TiAg₇K₂₄F₄₈ (space group P-1, No. 2) was studied in DFT (r2SCAN), where its E_form equals -2.51 eV atom⁻¹.

Within DFT (r2SCAN), ZrAg₂Sr₂S₅ (space group C2/m, No. 12) is found to have a shear modulus of 31 GPa and a modulus of elasticity of 80 GPa.